Within r2SCAN on r2SCAN+rVV10 geometries, an O atom (in O4Ru; bonded to Ru, and to N of the surface) of reacted RuO4 (split into O3Ru (on Ga and N) and O (on Ga)) on bare GaN (10-10) substrate (surface coverage 1.01 nm⁻²) (remark: other products may be lower) is found to have a Bader atomic charge q(O) in the electronic ground state of -0.58 e.
Within r²SCAN, interstitial O (O_{i}) diffusion in trigonal tungsten hemicarbide (W2C) (P-31m) (at the energy maximum along the (001) in-plane migration path, 6 W and 2 C around O) is found to have a partial charge on oxygen from Bader analysis of -1.26 e and a QTAIM atomic basin volume of O of 8.3 Å^3.
Within r2SCAN on r2SCAN+rVV10 geometries, a surface O atom (bonded to Si, and to Ge of the adsorbate; 0.3 Å below the adsorbate-free surface's top heavy atom; one of 2 alike) beside the adsorbed product of the step O-H* + O-GeI3* → (O)2GeI2* + HI (earlier: GeI4 binds at O-H and loses I as HI) on non-crystalline SiO2 carrying 4.1 OH per nm² of surface (surface coverage 0.69 nm⁻²) (remark: one small patch, and a learned potential made the glass; the surface is metastable, as it has a lower form; the product may have lower forms) is found to have a Bader atomic charge q(O) in the electronic ground state of -1.42 e, a Bader charge of O with the core hole (hole charge included) of -0.82 e and a spread of initial-state O 1s binding-energy shifts over like sites (maximum minus minimum) of 0.20 eV.
A Si–H defect pair (Si_{La}–H_{i}) in hexagonal lanthanum sesquioxide (P-3m1) (in the q = -2 charge state) was studied in r²SCAN, where its Bader effective charge of an individual O atom at a distance of 2.9 Å from the defect center equals -1.44 e, its Bader effective charge of an individual O atom at a distance of 3.2 Å from the defect center equals -1.36 e, its Bader effective charge of an individual O atom at a distance of 3.3 Å from the defect center equals -1.55 e, its Bader effective charge of an individual O atom at a distance of 3.5 Å from the defect center equals -1.41 e, its Bader effective charge of an individual O atom at a distance of 3.7 Å from the defect center equals -1.36 e and its Bader effective charge of an individual O atom at a distance of 3.8 Å from the defect center equals -1.36 e.
An Y–H defect pair (Y_{Hf}–H_{i}) in hafnium zirconate (HfZrO4) (Pc) (ferroelectric orthorhombic phase with alternating (001) planes of Hf and Zr, q = -2) was studied in r²SCAN, where its Bader effective charge of an individual O atom at a distance of 1.9 Å from the defect center equals -1.35 e, its Bader effective charge of an individual O atom at a distance of 2.0 Å from the defect center equals -1.33 e, its Bader effective charge of an individual O atom at a distance of 2.3 Å from the defect center equals -1.34 e, its Bader effective charge of an individual O atom at a distance of 2.5 Å from the defect center equals -1.32 e, its Bader effective charge of an individual Zr atom at a distance of 2.6 Å from the defect center equals 2.59 e and its Bader effective charge of an individual Hf atom at a distance of 2.7 Å from the defect center equals 2.60 e.
A surface O atom (bonded to Ta, and to Zr of the adsorbate; accepting an H bond from O; 1.2 Å below the adsorbate-free surface's top heavy atom) beside the adsorbed product of the step O-H* + Zr(NMe2)4 → O-Zr(NMe2)3* + HNMe2 on non-crystalline Ta2O5 carrying 4.7 OH per nm² of surface (surface coverage 0.79 nm⁻²) was studied in r2SCAN on r2SCAN+rVV10 geometries (remark: one small patch, and a learned potential made the glass; the surface is metastable, as it has a lower form; the product may have lower forms), where its Bader atomic charge q(O) in the electronic ground state equals -1.22 e and its Bader charge of O with the core hole (hole charge included) equals -0.75 e.
An O atom (bonded to 1 Mo at 1.93 Å and 1 Hf at 1.98 Å with an angle of 111°; 2.4 Å from the defect's centre; 2.0 Å into the monoclinic HfO2(010) from the electrode's outer plane) at interstitial H (4.1 Å into the monoclinic HfO2(010) from the electrode's outer plane) in a stack of monoclinic HfO2(010) between Mo(110) electrodes with 5.6 more O per nm² was studied in r²SCAN (remark: one small model of the interface; includes a wider rearrangement of the stack; atoms move off their sites), where its net atomic charge of O from Bader analysis of the ground state equals -1.19 e and its on-site electron population difference, core-hole state minus ground state, in bands within ~1 eV of E_F equals -0.03.
An O atom (bonded to 4 Hf at 2.12 to 2.21 Å; 2.6 Å from the defect's centre; 4.6 Å into the monoclinic HfO2(001) from the electrode's outer plane) at an O vacancy (2.0 Å into the monoclinic HfO2(001) from the electrode's outer plane) in a stack of monoclinic HfO2(001) between TaN(001) electrodes was studied in r²SCAN (remark: one small model of the interface; the stack has a lower, rebuilt form; atoms move off their sites), where its net atomic charge of O from Bader analysis of the ground state equals -1.39 e and its on-site electron population difference, core-hole state minus ground state, in bands within ~1 eV of E_F equals 0.00.
Within r2SCAN on r2SCAN+rVV10 geometries, an O atom (in C2H6AlO; bonded to H and Al; accepting an H bond from O) of the adsorbed product of the step O-AlEt2* + H2O → O-AlEt(OH)* + C2H6 (earlier: AlEt3 monomer binds at O-H and loses Et as C2H6) on non-crystalline InGaZnO4 carrying 6.9 OH per nm² of surface (surface coverage 0.86 nm⁻²) (remark: one small patch, and a learned potential made the glass; the surface is metastable, as it has a lower form; the product may have lower forms) is found to have a Bader atomic charge q(O) in the electronic ground state of -1.46 e, a Bader charge of O with the core hole (hole charge included) of -0.87 e and a screening electrons gained by the adsorbate with the core hole (Bader count, which overstates charge transfer) of 0.15.
An O atom (bonded to 2 O, and to Ti of the surface) of intact adsorbed O3 on (111) face of TiN with NH filling all positions of the missing next nitrogen layer (surface coverage 1.08 nm⁻²) was studied in r2SCAN on r2SCAN+rVV10 geometries (remark: an idealized termination; at best metastable, as a reacted form is lower; a bond of the surface opens), where its Bader atomic charge q(O) in the electronic ground state equals -0.16 e, its Bader charge of O with the core hole (hole charge included) equals -0.13 e and its screening electrons gained by the adsorbate with the core hole (Bader count, which overstates charge transfer) equals 0.84.
Within r2SCAN on r2SCAN+rVV10 geometries, an O atom (in C2H3O2; bonded to C, and to Ti of the surface; one of 2 alike) of reacted acetic acid (split into C2H3O2 (on Ti) and H (on O)) on clean rutile TiO2(110) (surface coverage 0.87 nm⁻²) (remark: other products may be lower) is found to have a Bader atomic charge q(O) in the electronic ground state of -1.20 e, a Bader charge of O with the core hole (hole charge included) of -0.72 e and a screening electrons gained by the adsorbate with the core hole (Bader count, which overstates charge transfer) of 0.27.
A surface O atom (bonded to H and Zr, and to Hf of the adsorbate; 0.1 Å below the adsorbate-free surface's top heavy atom; one of 2 alike) beside the adsorbed product of the step O-H* + Hf(NEtMe)4 → O-Hf(NEtMe)3* + HNEtMe on hydroxylated (-111) surface of monoclinic ZrO2 (2.3 terminal OH/nm², 2.3 bridging OH/nm², 2.3 H2O/nm²) (surface coverage 0.75 nm⁻²) was studied in r2SCAN on r2SCAN+rVV10 geometries (remark: the product may have lower forms), where its Bader atomic charge q(O) in the electronic ground state equals -1.33 e, its Bader charge of O with the core hole (hole charge included) equals -0.83 e and its spread of initial-state O 1s binding-energy shifts over like sites (maximum minus minimum) equals 0.33 eV.